DFT results

Within a dielectric-dependent hybrid + SOC, β-Al0.75Ga1.25O3/β-Al0.75In0.5Ga0.75O3 on β-Ga2O3(010) (remark: this method failed a lab check: barrier for holes) is found to have a valence band offset of the first layer with respect to the second layer of -0.031 eV.
β-Al0.5In0.5GaO3/β-In0.5Ga1.5O3 on β-In0.5Ga1.5O3(010) was studied in a dielectric-dependent hybrid + SOC (remark: this method failed a lab check: barrier for holes), where its valence band offset of the first layer with respect to the second layer equals 0.115 eV.